Task: estimate the LAK ΔSCF on r²SCAN geometries result for a Ga atom (neighbours O at 1.84, 1.89, 2.03 and 2.09 Å; H at 1.62 Å; nearest metal Zn at 2.80 Å; 1.62 Å from the defect) at interstitial H (charge -1; as H on metal; nearest metals Ga at 1.6 Å, Zn at 2.0 Å, Ga at 2.6 Å, Zn at 3.1 Å and In at 3.2 Å) in amorphous InGaZnO4 of low density (5.53 g/cm³) (remark: not checked against measurements; a learned potential made the glass; usually not the lowest form at this charge; without the cell's charged background, about 0.2 eV higher per unit of positive charge).
Answer: core-level Ga 2p binding-energy shift (relative to its element's mean in the defect-free film) -0.30 eV